Calculated properties

Q: What does PBEsol at r²SCAN's lattice give for B on Al's site next to a vacancy of Al in wurtzite AlN (space group P63mc) (charge 0, C1 symmetry) (remark: the ground state's spin is unsure)?
A: The minimum B-N bond distance at the defect site is 1.576 Å.